Simulation summary

tetragonal Ba2PdF6 (I4/mmm)
functional: MACE-MPA-0 (machine-learned potential)
remark: doubtful: it relaxed to a cell whose proportions differ from the given one's by over 8%; without LO-TO splitting
top optical phonon: 467 cm-1

CS2 (P42/mnm), at 4 GPa
functional: r²SCAN+D3(BJ)
mean electron mass: 0.77 m_e

monoclinic Cu4ZnCdGe2S2Se6 (Cm), pressure: 4.5 GPa
functional: DFT (r2SCAN)
volume: 20.4 Å³/atom

tetragonal Ti4Ta4TeSe3 (I4mm)
functional: rVV10
volume: 20.0 Å³/atom

triclinic C4H8N3O4P (P1), pressure: 3 GPa
functional: HSE06+D3
theoretical smallest direct gap: 4.495 eV

rhombohedral Pd3Ni3Ag2AuIn6 (R3)
functional: hybrid DFT (HSE06)
theoretical band gap: 0.00 eV

tetragonal Ni8Li (I4/mmm)
functional: HISS
net moment: 0.75 μB/atom

monoclinic C20H12F2N4O4 (C2/c), under biaxial strain of +1.5% in the (100) plane, other dimensions fixed
functional: RS-DDH
theoretical smallest direct gap: 3.776 eV